| crystal | symmetry | method | remark | heat of formation [eV atom⁻¹] |
|---|---|---|---|---|
| W<sub>2</sub>Nb<sub>4</sub>C<sub>5</sub>Si | P3m1, no. 156 | HSE06 | doubtful: it includes the strain energy of another functional's geometry | -0.2 |